dissociation of adsorbed (CH3)2NNH2 to adsorbed N(CH3)2 and NH2 on the Ir(111) surface with CO preadsorbed at a coverage of 7.8 nm⁻², in-plane cell area 1.03 nm²
functional: r2SCAN+rVV10//rev-vdW-DF2
remark: the same calculation in rev-vdW-DF2 missed its lab check on clean surfaces' barriers; the layer rearranges into a higher form than its reference, and a lower one may exist
activation barrier relative to the adsorbed reactant: 0.84 eV
E_TS(covered) − E_TS(clean), both relative to the gas phase: 1.18 eV

the reaction TaCl* → Ta* + Cl* on Al-terminated Al3Ta(110) precovered with 17.2 Al per nm², 1.4 nm² cell
functional: rev-vdW-DF2
remark: this method missed its lab check on clean surfaces' barriers; the surface itself rearranges; a lower path, on which other bonds change too, may exist
activation barrier relative to the adsorbed reactant: 1.37 eV

surface dissociation step HfH(NH)Cl* + * → HfH(NH)* + Cl* on Hf/N-terminated HfN(100)
functional: rev-vdW-DF2
remark: this method missed its lab check
activation barrier relative to the adsorbed reactant: 0.99 eV

reaction MoH2Cp2* → MoH2(cyclo[CCHCHCHCH])(Cp)* + H* on Mo(110) precovered with 11.4 H per nm², in-plane cell area 1.75 nm²
functional: RPBE//rev-vdW-DF2
remark: an adsorbate's ring lies on the surface, and has nearly left its metal; an adsorbed state may be short-lived; the barrier may be far too high, as the path may not begin at the reactant's lowest pose
activation barrier relative to the adsorbed reactant: 1.02 eV

the reaction Al(Me-amd)* → Al* + Me-amd* on Al/Cu-terminated η2-CuAl(001) (axes b < c < a), Me-amd: N,N'-dimethylacetamidinate
functional: rev-vdW-DF2
remark: this method missed its lab check; the barrier may be far too high, as the path may not begin at the reactant's lowest pose; DFT didn't follow the whole path
activation barrier relative to the adsorbed reactant: 0.49 eV

the reaction Si3H8* → SiH3SiHSiH3* + H* on Si-terminated tetragonal MoSi2(112) precovered with 6.5 Br per nm², 1.24 nm² cell
functional: rev-vdW-DF2
remark: this method missed its lab check on clean surfaces' barriers; the surface itself rearranges; the layer has a lower arrangement that the search missed; the layer rearranges into a higher form than its reference, and a lower one may exist
activation barrier relative to the adsorbed reactant: 1.26 eV

fragmentation of acac* into CH3C(O)CHC(CH2)O* and H* on the Al-terminated (10-11) surface of Ni2Al3, acac: acetylacetonate
functional: rev-vdW-DF2
remark: this method missed its lab check
activation barrier relative to the adsorbed reactant: 0.81 eV

dissociation of adsorbed RuCl2(CO)3 into adsorbed RuCl(CO)3 and Cl on Si-precovered Ru(0001) (11.8 Si atoms per nm²), in-plane cell area 1.02 nm²
functional: rev-vdW-DF2
remark: this method missed its lab check on clean surfaces' barriers; the surface itself rearranges; an adsorbed state may be short-lived; it may split as it lands; the layer has a lower arrangement that the search missed; an earlier saddle may be higher
activation barrier relative to the adsorbed reactant: 0.16 eV

the reaction SiH3Cl* → SiH2Cl* + H* on Co/Si-terminated CoSi(100) precovered with 8.5 Cl per nm², 1.17 nm² cell
functional: optB88-vdW//rev-vdW-DF2
remark: the same calculation in rev-vdW-DF2 missed its lab check on clean surfaces' barriers; the surface itself rearranges; an adsorbed state may be short-lived
activation barrier relative to the adsorbed reactant: 1.19 eV

the reaction SiH3N(CH3)2* → SiH2N(CH3)2* + H* on Si-terminated TaSi2(10-12) precovered with 11.8 Si per nm², 1.53 nm² cell
functional: rev-vdW-DF2
remark: this method missed its lab check on clean surfaces' barriers; the saddle has no imaginary mode on a rigid slab
activation barrier relative to the adsorbed reactant: 0.62 eV
transition-state energy relative to the gas-phase reactant: -0.46 eV

dissociation of adsorbed RhCl(PF3)2 into adsorbed Rh(PF3)2 and Cl on Al-precovered Rh(211) (5.6 Al atoms per nm²), in-plane cell area 1.78 nm²
functional: optB88-vdW//rev-vdW-DF2
remark: the same calculation in rev-vdW-DF2 missed its lab check on clean surfaces' barriers; an adsorbed state may be short-lived; it may split as it lands
activation barrier relative to the adsorbed reactant: 0.02 eV

the reaction TiCpCl2* → TiCpCl* + Cl* on Si/Ti-terminated Ti5Si3(0001)
functional: rev-vdW-DF2
remark: this method missed its lab check; the program warned about an electronic state; an adsorbate's ring lies on the surface, and has nearly left its metal
activation barrier relative to the adsorbed reactant: 0.41 eV